Simulation summary

Within r2SCAN, S substituting for Al at the coincidence interface of RuAl(110) with Ti-terminated TiN(111) (one solute atom per 1.64 nm², matched at 13:21 surface cells, rotated by 11.3°, TiN strained by 1.7% and -1.2%) (remark: not checked against measurements; an idealized interface, with no sites tried inside the TiN; the conductor would break within itself first) is found to have a free-surface segregation energy from a substitutional site in bulk RuAl (negative if bound) (solute on the TiN fracture surface) of -2.05 eV.
Within r2SCAN, sulfur substituted for ruthenium at the coincidence-site-lattice (CSL) interface of RuAl(110) and Ti(0001) (one solute atom per 1.26 nm², matched at 10:18 surface cells, rotated by 5.3°, Ti strained by -2.2% and -4.2%) (remark: not checked against measurements; an idealized interface, with no sites tried inside the Ti; the conductor would break within itself first) is found to have a free-surface segregation energy from a substitutional site in bulk RuAl (negative if bound) (solute on the Ti fracture surface) of -4.58 eV.
Si substituting for Al at the coincidence interface of RuAl(110) with Si-terminated 3C-SiC(111) (one solute atom per 1.64 nm², matched at 13:20 surface cells, rotated by 16.1°, SiC strained by 0.8% and -1.3%) was studied in r2SCAN (remark: not checked against measurements; an idealized interface, with no sites tried inside the SiC; the host has moments that may be an artifact; includes a transfer of charge that parted faces wouldn't have), where its free-surface segregation energy from a substitutional site in bulk RuAl (negative if bound) (solute on the SiC fracture surface) equals 2.34 eV.
substitutional Cl on Al sites at the RuAl(110)/TaN(0001) interface (WC-type TaN, Ta-terminated) (one solute atom per 1.51 nm², matched at 6:10 surface cells, rotated by 24.7°, TaN strained by 1.6% and -0.5%) was studied in r2SCAN (remark: not checked against measurements; an idealized interface, with no sites tried inside the TaN; its electronic state is unsure; the host has moments that may be an artifact; may not be fully relaxed; the conductor would break within itself first), where its free-surface segregation energy from a substitutional site in bulk RuAl (negative if bound) (solute on the RuAl fracture surface) equals -3.68 eV.